Calculated properties

Compound, Symmetry, Case, Theory, Remark, Axial ⁹¹Zr hyperfine coupling b (A∥ = a + 2b) [MHz]
monoclinic ZrO2, P21/c, "Ag on Zr's site, charge +2, spin 1/2, about C1 symmetry, nucleus: Zr with 7 O at 2.03 to 2.28 Å, 2.17 Å from the atom with the most spin", PBEsol on HSE06 geometries, "a lower, rearranged state exists; the isotropic part lacks core polarization", 0.11